Computed values

polar orthorhombic (Pca21) HfO2 with Al on 6.25% of the cation sites, Gd on 6.25% of the cation sites and compensating vacancies on 3.12% of the O sites, stress-free, one quasi-random Hf28Al2Gd2O62 cell, single domain, axis 1 the long one and 3 along the polarization as counted from fluorite by GGA-PBEsol (remark: not checked against measurements; the polar phase is strongly distorted; uncertain, as one strain is very soft) → piezoelectric coefficient d31 -40.9 pm/V, piezoelectric coefficient d32 -29.8 pm/V, piezoelectric coefficient d15 133.4 pm/V, piezoelectric coefficient d24 61.6 pm/V